Computed values

Crystal & Space group & Case & Method & Remark & Result & lab value \\
\hline
monoclinic Co$_{2}$ScYMg$_{3}$ & C2/m & - & r2SCAN meta-GGA & - & average nearest-neighbor distance around Y (CN = 6) 2.802 Å; average nearest-neighbor distance around Sc (CN = 6) 2.741 Å & - \\
monoclinic MnGeCl$_{4}$ & C2/m & 2D sheet, 1 layer & rVV10 & - & CBM depth below vacuum 4.56 eV & - \\
In3SbTe6 & Pm & - & PET-MAD-S 1.6 (machine-learned potential) & doubtful: it includes the strain energy of another functional's geometry & enthalpy of mixing ΔH$_{mix}$ from the R$\bar{3}$m end members In$_{2}$Te$_{3}$ and Sb$_{2}$Te$_{3}$ -13.36 meV/atom & - \\
orthorhombic Sc$_{5}$Sb$_{4}$Se & Immm & neutral antisite Se on the Sb sublattice (site 1 of 2), 30-atom cell, from the pure elements & GGA-PBEsol & - & defect formation energy -1.32 eV & - \\
K2Na2HgAs2 & R-3m & (11-20) surface, 5.3 Å film & r2SCAN meta-GGA & - & VBM depth below vacuum 3.01 eV & - \\
L12 Rh$_{3}$Ta & - & Bi dopant on a Ta site, 1 in 8 & GGA-PBEsol & - & electronic density of states near the Fermi level (within about 0.4 eV) 0.633 states/eV per atom & - \\
rhombohedral TaInMn$_{2}$O$_{6}$ & R3 & S dopant on an O site (site 1 of 2), 1 in 24 & r²SCAN+rVV10 & - & total magnetization of the cell 0.000 μ_B; largest on-site spin moment 4.311 μ_B & - \\
rhombohedral RhTi$_{2}$C & R$\bar{3}$m & - & AM05 & - & electronic density of states near the Fermi level (within about 0.2 eV) 0.662 states/eV per atom; mean magnitude of the group velocity on the Fermi surface 3.244 10⁵ m/s & - \\
cubic HgPd & P2$_{1}$3 & (0 0 1) surface, 10.4 Å film & r2SCAN meta-GGA & - & electronic density of states near the Fermi level (within about 0.2 eV) 0.287 states/eV per atom & - \\
MgScIr4Ga2 & P4/mmm & neutral Ga-on-Mg antisite, 32-atom cell & GGA-PBEsol & - & electronic density of states near the Fermi level (within about 0.4 eV) 0.170 states/eV per atom & - \\
hexagonal YbCsS$_{2}$ & P6$_{3}$/mmc & Cl dopant on a S site, 1 in 16 & r2SCAN meta-GGA & doubtful & substitutional energy -1.95 eV & - \\
orthorhombic SnCsF$_{3}$ & Pnma & - & HSE06 hybrid DFT & doubtful: this method may have relaxed the cell to another structure than the given one & computed minimum direct band gap 4.656 eV & - \\
Mg2Hf2Pt3 & R3m & Ag substituting for Mg (13-fold site), 1 in 8 & GGA-PBEsol & - & substitutional energy 1.08 eV & - \\
monoclinic NbAlO$_{4}$ & - & (0 0 1) surface, 6.2 Å film & r2SCAN meta-GGA & - & CBM depth below vacuum 2.98 eV & - \\
monoclinic InLuBa$_{2}$O$_{5}$ & Cm & - & GGA-PBEsol & doubtful & hole effective mass (harmonic mean over directions) 2.880 m_e & - \\
tetragonal NbTi & P4/nmm & (0 0 1) surface, 6.4 Å film & MGGAC & - & electronic density of states near the Fermi level (within about 0.2 eV) 1.102 states/eV per atom & - \\
cubic AlCo$_{2}$Ta & Fm$\bar{3}$m & Sn dopant on an Al site, 1 in 8 & GGA-PBEsol & - & cell length a 5.916 Å; average bond length at the dopant site (8 nearest neighbors) 2.615 Å; relative change in volume per atom 1.432 % & - \\
Ru2IrCuAl2 & P4/mmm & - & GGA-PBEsol & - & min. optical phonon freq. at Γ (imag. as negative) 107.6 1/cm & - \\
ZrNi2Al5 & I4/mmm & Hf substituting for Zr, 1 in 5 & MS0 & doubtful: it includes the strain energy of another functional's geometry & substitutional energy 0.43 eV & - \\
α-quartz GeO$_{2}$ & - & Pt dopant on a Ge site, 1 in 9 & HSE06 hybrid DFT & - & computed width of the largest electronic gap close to E$_{F}$ 2.169 eV; computed E$_{LUMO}$ − E$_{HOMO}$ 2.169 eV; total magnetization of the cell 2 μ_B; largest on-site spin moment 0.817 μ_B & undoped GeO2 (hexagonal, quartz type, P3121): band gap 6.6 eV \\
K2TiBr4I2 & C2/m & - & MS0 & doubtful & hole effective mass (harmonic mean over directions) 1.741 m_e & - \\
cubic AgS$_{2}$ & Pa$\bar{3}$ & (0 0 1) surface, 12.2 Å film & DFT-LDA & doubtful: it includes the strain energy of another functional's geometry & specific surface energy 0.44 J/m^2 & - \\
monoclinic Sc$_{3}$Y$_{3}$P$_{2}$As$_{3}$Sb & Cm & - & r2SCAN meta-GGA & - & crystallographic density D$_{x}$ 4.894 g/cm3; mean NN distance 2.756 Å; cell length a 17.45 Å; cell length b 4.013 Å; c-axis lattice parameter 8.060 Å; lattice angle β of the conventional cell 103.2 ° & - \\
tetragonal FeRe$_{4}$Si$_{3}$ & I4/mcm & - & r2SCAN meta-GGA & - & mean atomic volume 13.1 A^3/atom & - \\